DFT results

With PBEsol, we obtain for CsRbCd$_2$P$_2$ (space group #99) (under biaxial strain of +0.8% in the (001) plane) a V/N of 28.0 A^3/atom. Calculations on Al3NbO7 (space group Cmcm) with r2SCAN (remark: doubtful) yield an electron band mass of 1.46 m_e. With PBEsol, we obtain for Zn$_6$S$_3$Se$_2$Te (space group #157) an incompressibility of 67 GPa. Calculations on MgCdO2 (space group R3m) with r2SCAN (remark: doubtful) yield a direction-averaged optical dielectric constant of 3.992 and a direction-averaged n(0) of 1.998. Calculations on Hf$_5$Pd (space group #123) with r2SCAN-L yield an E$_{form}$ of -0.20 eV atom⁻¹. Calculations on Na2BaSrP2 (space group P-4m2) with HISS (remark: without LO-TO splitting) yield a maximum zone-center phonon frequency (no LO-TO splitting) of 235 1/cm. Calculations on K$_2$AuLiS$_2$ (space group #12) with r2SCAN yield a softest optical mode frequency at q = 0 (negative if unstable) of 11.49 1/cm, a direction-averaged optical dielectric constant of 3.430 and a direction-averaged n(0) of 1.852. With HSE06, we obtain for BaSrLa$_2$Au$_8$ (space group #71) a V/N of 26.2 A^3/atom. Calculations on Ga$_3$AlAs$_2$Bi$_2$ (space group #25) with PET-OMat-S (machine-learned potential) (remark: without LO-TO splitting) yield a maximum zone-center phonon frequency (no LO-TO splitting) of 311 1/cm. With PBEsol, we obtain for Pb$_2$IrO$_3$ (space group #71) an E$_{form}$ of -0.69 eV atom⁻¹. With PET-OMAD-S (machine-learned potential), we obtain for NaAlS$_2$ (space group #166) a modulus of rigidity (Hill average) of 39.68 GPa, a polycrystalline Young's modulus (Hill) of 97.56 GPa, a stiffness matrix element C11 of 134.7 GPa, a stiffness matrix element C12 of 40.72 GPa, a stiffness matrix element C13 of 25.72 GPa and a stiffness matrix element C33 of 97.02 GPa. Calculations on γ′-Ni$_3$Ga with AM05 yield a V/N of 10.9 A^3/atom. With r2SCAN+D3(BJ), we obtain for Hf$_2$SnSTe$_3$Se$_2$ (space group #1) an E$_{form}$ of -0.93 eV atom⁻¹. With r2SCAN, we obtain for RbKLi2Se2 (space group P4mm) (+1.5% biaxial strain in the (110) plane) a (110) out-of-plane strain of -0.601 %. Calculations on scheelite LuVO$_4$ ((110) in-plane biaxial strain of +1%, no out-of-plane cell relaxation) with HSE06 yield a theoretical bandgap energy of 4.14 eV. Measurements on unstrained LuVO4 (I41/amd) find a band gap of 3.8 eV (single crystal). Calculations on CdHgZn$_2$Se$_4$ (space group #8) with PBEsol yield an electron band mass of 0.04 m_e. Calculations on HfTiAgCu (space group #99) with HSE06 yield a theoretical bandgap energy of 0.00 eV. Calculations on Be$_4$CdZn$_3$S$_8$ (space group #156) with PET-MAD-S 1.6 (machine-learned potential) yield a V/N of 17.6 A^3/atom. With r2SCAN, we obtain for In2GaAlAs3P (space group Cm) (-1% biaxial strain in the (001) plane) a softest optical mode frequency at q = 0 (negative if unstable) of 51.44 1/cm. With HSE06, we obtain for Ca2IrPtN2 (space group Pmmm) a N(E) within ~0.2 eV of E$_F$ of 0.238 states/eV per atom. Calculations on Zr$_2$N$_2$Se (space group #194) with r2SCAN (remark: without LO-TO splitting) yield a maximum zone-center phonon frequency (no LO-TO splitting) of 647 1/cm. Calculations on B$_3$PSb$_2$ (space group #156) with HSE06 yield a V/N of 15.7 A^3/atom. Calculations on K$_2$BiIO$_6$ (space group #225) with HSE06 (remark: doubtful: two programs disagree under PBEsol) yield a theoretical bandgap energy of 2.37 eV. Calculations on MgZnO$_2$ (space group #129) (at 3 GPa) with optB88-vdW yield a V/N of 9.7 A^3/atom. Calculations on Pt$_3$CuAl$_2$ (space group #156) (under biaxial strain of +3.6% in the (0001) plane) with PBEsol yield a N(E) within ~0.2 eV of E$_F$ of 0.514 states/eV per atom, a strain-induced change in total energy of 29.22 meV per atom and a ⟨σ$_∥$⟩ (tension positive) of 8.190 GPa. Calculations on LiAlI$_4$ (space group #82) (under biaxial strain of -1.5% in the (100) plane) with PET-MAD-S 1.6 (machine-learned potential) yield a softest optical mode frequency at q = 0 (negative if unstable) of 33.19 1/cm. With TM, we obtain for Y$_3$MoRu$_4$ (space group #123) a V/N of 18.0 A^3/atom. With r2SCAN, we obtain for InAl$_3$N$_4$ (space group #38) (under biaxial strain of -1.5% in the (001) plane) an a-axis lattice constant of 3.145 angstrom, a lattice parameter b of 6.324 angstrom, a lattice parameter c of 9.225 angstrom, a density ρ of 4.558 g/cc, an avg. NN distance r$_{NN}$ of 1.909 angstrom and a shortest bond length from N to its first coordination sphere of 1.842 angstrom. Calculations on Ba$_2$Au$_3$Ga (space group #25) with r2SCAN yield an incompressibility of 49 GPa. Calculations on MnP-type NiGe (under uniaxial strain of +1.5% in the [010] direction) with LDA yield a N(E) within ~0.2 eV of E$_F$ of 0.331 states/eV per atom. With HISS+SOC, we obtain for HfNiCuIn (space group #216) ((001) in-plane biaxial strain of -3%, no out-of-plane cell relaxation) a theoretical bandgap energy of 0.00 eV. With HSE06, we obtain for In$_5$Ga$_2$P$_3$As$_4$ (space group #160) a theoretical bandgap energy of 0.62 eV.